DFT results

When unstrained GaAs (F-43m) is measured, the band gap is 1.4 eV (300 K). HSE06 hybrid DFT predicts that zinc-blende GaAs (F-43m) (+2.25% shear strain between [001] and [110]) has a calculated bandgap energy of 1.18 eV. DFT (PBEsol) predicts that trigonal InGa₄AlN₆ (P3m1, #156) has a cell volume per atom of 11.9 Å³ per atom. r2SCAN meta-GGA gives Ba2N2Te (C2/m) (remark: without LO-TO splitting) a highest-frequency Γ mode without LO–TO splitting of 1585 cm⁻¹. r2SCAN+rVV10 predicts that Nb2BC (Amm2) (on the lattice of V2BC) has a D(E) averaged from about 0.2 eV below to about 0.2 eV above EF of 0.288 states/eV per atom and an avg. Fermi velocity vF of 7.833 10⁵ m/s.